Simulation summary

At the transition-state theory on r²SCAN+rVV10 level, the ligand transfer F* + BCl3 → Cl* + BFCl2, which hands Cl to a top Y atom (originally bonded to 8 F) on YF$_3$ (010) surface (surface area of 1.66 nm² per cell) (remark: this method missed its lab check on barriers; a lower path may exist; the products lie above the transition state; the saddle may be that of another motion) shows a log10(k/s⁻¹) from the adsorbed state at 150 °C of 9.3, a log10(k/s⁻¹) from the adsorbed state at 250 °C of 9.9 and a log10(k/s⁻¹) from the adsorbed state at 350 °C of 10.3.